DFT results

r2SCAN+rVV10 run on Cd5SnS5Se in P3m1, #156, at p = 0.5 GPa finished: electron effective mass = 0.26 m_e
PBE run on alpha-TeO2, uniaxial [110] strain of -3.6%, laterally clamped finished: electron effective mass = 0.65 m_e
PBEsol run on ordered Ba0.5Sr0.5TiO3 in P4/mmm, #123, (110) in-plane biaxial strain of -1.5%, no out-of-plane cell relaxation finished: electron effective mass = 0.54 m_e
PBEsol run on ordered Cd0.75Zn0.25S0.5Se0.5 in R3m, #160, -3% (11-20) biaxial strain finished: electron effective mass = 0.09 m_e